Simulation summary

We ran r²SCAN on the (01-13) facet of Cr2 Ge2 Ni2 O9 [P-3c1] (remark: may be polar) and found that its γ_surf is 1.64 J/m2.

When Cd2 Ge1 Mg1 Se2 Te2 [R3m] is calculated with r2SCAN+rVV10, the modulus of elasticity in shear is 16 GPa and the Young's modulus (Y) is 44 GPa.

When Hf1 La1 N2 O4 Sr1 Ta1 [P21] is calculated with HSE06, the calculated E_g^dir is 3.51 eV and the density is 8.38 g/cc.

We ran r²SCAN on B5 Lu3 O12 [Pmna] and found that its modulus of elasticity in shear is 124 GPa and its Young's modulus (Y) is 310 GPa.

We ran r²SCAN on Li2 Ni1 O4 Sn1 [P2/m] and found that its density is 5.45 g/cc, its energy relative to the most stable decomposition products is 21 meV atom⁻¹ and its atomisation energy per atom is 4.60 eV per atom.

We ran r2SCAN+rVV10 on SrBiSb [Cmmm] and found that its B_0 is 39 GPa.

When Bi1 Nd2 O2 [Cmce] is calculated with r2SCAN+rVV10 (remark: 4f moments left out), the magnetization M is 0.00 μB/atom.

When the (11-21) facet of Ag1 Te2 [P-3m1] is calculated with r2SCAN+rVV10, the γ_surf is 0.40 J/m2.

When Ir1 K1 Se2 [R-3m] (temperature: 300) is calculated with self-consistent phonons (a learned potential corrected by r2SCAN+rVV10, on DFT's structure as the potential relaxed it when warm), the minimum static SCPH frequency in the supercell at 300 K with a machine-learned potential corrected to r2SCAN is 34 cm⁻¹, the static ω of the softest cell-doubling phonon (T = 300 K, SCPH, r²SCAN-corrected ML potential) is 34 cm⁻¹, the lowest static optical phonon frequency at Γ (SCPH, r²SCAN-corrected potential, 300 K) is 104 cm⁻¹, the static frequency of the softest zone-centre optic mode, when that mode is polar, from SCPH at 300 K using an r²SCAN-corrected interatomic potential is 104 cm⁻¹, the degree of anharmonicity at 300 K (SCPH, machine-learned potential corrected to r2SCAN+rVV10) is 0.19 and the equilibrium volume at 300 K (SCPH, r2SCAN-corrected MLIP) is 22.74 A^3/atom.

When Nb1 O4 Ti1 [Pc] is calculated with r2SCAN+U, the B_0 is 185 GPa.

When Ti2Si2O7 [C2/m] is calculated with r2SCAN+U with the gap of HSE06, with independent particles, the film extinction coefficient at 248 nm is 0.07 and the optical constant n of the film at a wavelength of 248 nm is 2.05.

We ran r2SCAN+U on Mo3 O14 V2 [P1] and found that its magnetization M is 0.00 μB/atom.

We ran r²SCAN on Lu2 Pt1 Te1 [R-3m] and found that its E_form is -1.34 eV per atom.

When the (110) surface of FeCoPt2 [P4/mmm] is calculated with r²SCAN, the γ_surf is 2.36 J/m2.

We ran r²SCAN on In1 O6 Sc3 [Ia-3] and found that its atomic volume is 12.2 A^3/atom.

We ran r²SCAN on the (01-12) facet of Co3 Fe10 Si11 [P3] and found that its γ_surf is 2.14 J/m2.

When Al2 N4 Sn1 Zn1 [I-42m] is calculated with r²SCAN, the modulus of elasticity in shear is 96 GPa and the Young's modulus (Y) is 245 GPa.

When Cs2RbH3 [P-3m1] is calculated with PBEsol, the density is 3.98 g/cc and the energy relative to the most stable decomposition products is 32 meV atom⁻¹.

When titania [Pbcn] is calculated with HSE06, the calculated E_g^dir is 3.63 eV, the density is 4.31 g/cc and the energy relative to the most stable decomposition products is 34 meV atom⁻¹. As measured, TiO2 (anatase, I41/amd) has a smallest direct gap of 3.5 eV. As measured, TiO2 (tetragonal 4/mmm) has a density of 4250 kg/m³ (single crystal).

When the (210) facet of O5 V1 Y2 [Pnma] is calculated with r²SCAN, the E_vac − E_VBM is 4.05 eV.

When F6 Li3 U1 [P4/nmm] is calculated with r2SCAN+U, the atomic volume is 11.2 A^3/atom.

When Tl3VO4 [P63] is calculated with r²SCAN, the dn_avg/dP is 176.04 10⁻³ per GPa, the largest stress-optical coefficient is 43.16 per TPa and the maximum Brillouin figure of merit n⁷p²/(ρv) is 1710.2 10⁻⁹ m² s/kg.

When Al2 Cr3 V3 [Ia-3d] is calculated with r²SCAN, the mean linear thermal expansion coefficient at 300 K within the full quasi-harmonic approximation (r2SCAN) is 11.2 10⁻⁶/K and the percentage of the positive CTE contribution offset by negative-Grüneisen modes at 300 K (r2SCAN) is 0.00 %.

When Hf3CoRh2Bi3 [Imm2] is calculated with r²SCAN, the atomic volume is 20.9 A^3/atom.

When the (100) facet of Bi4 K1 O12 Rb3 [P4/mmm] is calculated with r²SCAN, the γ_surf is 0.68 J/m2.

When Ba9Cd4Sb8Te [Pbam] is calculated with r2SCANh, the calculated E_g^dir is 0.69 eV, the density is 5.53 g/cc and the energy relative to the most stable decomposition products is 35 meV atom⁻¹.

We ran HSE06 on Dy1 O1 Si3 [P-3m1] (temperature: 300) and found that its HSE06 lattice thermal conductivity κ_lat in the c direction at 300 K from the phonon Boltzmann equation is 4.66 W/m·K.

When Be3SiS5 [C2221] is calculated with r2SCAN+rVV10, the E_form is -1.05 eV per atom.

When Bi7 O16 Tl8 Y1 [P2] is calculated with r²SCAN, the modulus of elasticity in shear is 9 GPa and the Young's modulus (Y) is 23 GPa.

When the (100) facet of Cu5 Rb3 Se5 [C2221] is calculated with PBEsol, the γ_surf is 0.16 J/m2.

We ran r2SCAN+U on Cs2 Mn2 O5 Rb4 [P42/mnm] and found that its E_form is -1.47 eV per atom.

We ran r2SCAN+rVV10 on As3 Li1 Si2 [Cmc21] and found that its modulus of elasticity in shear is 32 GPa and its Young's modulus (Y) is 80 GPa.